Crystal & Symmetry & Method & Atomic volume [A^3/atom] \\
\hline
Ca4BiSb3O14 & No. 12 & SevenNet-0 (machine-learned potential) & 13.6 \\